Simulation summary

A freestanding 1.79 nm (100) film of cubic NiSi$_{2}$ (Fm-3m) (13 atomic layers, both faces Si-terminated, 300 K, current along [011], by projection on atomic spheres) was studied in r2SCAN meta-GGA, where its share of the ballistic conductance (layer 1 from the top, Si) equals 14.0 %, its share of the ballistic conductance (layer 2 from the top, Ni) equals 11.9 %, its share of the ballistic conductance (layer 3 from the top, Si) equals 4.3 %, its share of the ballistic conductance (layer 4 from the top, Ni) equals 7.6 %, its share of the ballistic conductance (layer 5 from the top, Si) equals 4.0 % and its share of the ballistic conductance (layer 6 from the top, Ni) equals 6.3 %.